Calculated properties

Q: What does r2SCAN+U give for NiNbO₄ (P2/c)?
A: The mass density is 5.76 g cm⁻³.

Task: estimate the r2SCAN+U result for Hg₂FeWO₆ (P-1).
Answer: mass density 6.32 g cm⁻³ and formation energy ΔE_cp relative to the most competing phases 100 meV atom⁻¹

Q: What does PBE give for LaNiTe (P6₃/mmc)?
A: The mass density is 7.61 g cm⁻³, the formation energy ΔE_cp relative to the most competing phases is 106 meV atom⁻¹, the cohesive energy E_c is 4.77 eV/atom and the D(E_F) is 0.90 per eV per atom.

Task: estimate the PBE result for LiBH₄ (lithium tetrahydroborate) (F-43m).
Answer: mass density 0.76 g cm⁻³, formation energy ΔE_cp relative to the most competing phases 68 meV atom⁻¹ and cohesive energy E_c 3.09 eV/atom
Measurements on LiBH4 (Pnma) find a density of 0.666 g/cm³.

Task: estimate the r2SCAN result for NaLaTi₂O₆ (sodium lanthanum titanate) (Imm2).
Answer: mass density 5.10 g cm⁻³ and cohesive energy E_c 6.46 eV/atom

Task: estimate the PBE result for LiYSe₂ (P6₃mc).
Answer: mass density 4.51 g cm⁻³ and cohesive energy E_c 4.46 eV/atom

Q: What does r2SCAN+U give for Cr4Sb3AsO16 (Pmm2)?
A: The mass density is 5.95 g cm⁻³ and the formation energy ΔE_cp relative to the most competing phases is 13 meV atom⁻¹.

Task: estimate the r2SCAN result for Na₂MnWO₆ (Fm-3m).
Answer: mass density 5.92 g cm⁻³, formation energy ΔE_cp relative to the most competing phases 62 meV atom⁻¹ and cohesive energy E_c 5.22 eV/atom